Computed values

Compound	Symmetry	System	Method	Remark	Result	experiment
Ru3Rh	Imm2	(100) surface, 5.4 Å film	HSE06 hybrid DFT	-	DOS within ~0.2 eV of EF 0.891 states/eV per atom	-
orthorhombic Pb₂CdS₃	Cmcm, orthorhombic	(001) surface, 11.7 Å thin film	HSE12	-	ionization potential 5.00 eV	-
monoclinic Na₂YScSe₄	P2/m, monoclinic	neutral scandium vacancy defect, 32-atom cell, μi = μi(pure element)	AM05	doubtful: it includes the strain energy of another functional's geometry	formation energy E_f 7.54 eV	-
L21 NbRu₂Al	-	substitutional manganese impurity at the niobium site, 1 of 8 replaced	r2SCAN meta-GGA	-	unit-cell parameter a 6.130 Å; mean distance between the dopant and its 8 nearest neighbours 2.624 Å; volumetric strain based on volume per atom -1.161 %	-
orthorhombic Ga₃Al₂B₃P₈	P222, orthorhombic	neutral phosphorus vacancy defect (next to 1 B), 32 atoms/cell	HSE06 hybrid DFT	-	calculated largest gap near EF 0.742 eV; calculated energy gap between occupied and unoccupied states 0.000 eV	-
cubic Ti₄Co₇Ge₆	Im3̄m, cubic	substitutional aluminum impurity at the cobalt site (6-fold site), 1 of 14 replaced	HSE06 hybrid DFT	-	substitutional energy 2.67 eV	-
tetragonal BaAu₂Si	I4₁/amd, tetragonal	(110) surface, 3.8 Å thin film	GGA-PBEsol	-	calculated Eg^dir 0.330 eV	-
3C-AlN	-	substitutional gold impurity at the aluminum site, 1 of 16 replaced	HSE06 hybrid DFT	-	calculated largest gap near EF 2.775 eV; calculated energy gap between occupied and unoccupied states 0.216 eV; net spin magnetic moment per cell 2 Bohr magnetons; maximum local spin moment 0.511 Bohr magnetons	undoped AlN (zincblende, F-43m): band gap = 5.34 eV
CdHgZnS3	P21	Sn substituting for Hg, 1 in 6	r2SCAN meta-GGA	-	substitutional energy 0.44 eV	-
hexagonal MoPt₅	P6̄2m, hexagonal	(101̄0) surface, 16.6 Å thin film	GGA-PBEsol	-	work function Φ 5.38 eV	-
orthorhombic RhPt₂Zn	Cmmm, orthorhombic	neutral zinc vacancy defect, 32-atom cell, μi = μi(pure element)	BEEF-vdW	doubtful: it includes the strain energy of another functional's geometry	formation energy E_f 1.40 eV	-
tetragonal Cr₈Ru	I4/mmm, tetragonal	(110) surface, 6.0 Å thin film	r2SCAN meta-GGA	doubtful: the cells may be in different spin or electronic states, so their differences needn't come from the stated change	DOS within ~0.2 eV of EF 0.700 states/eV per atom	-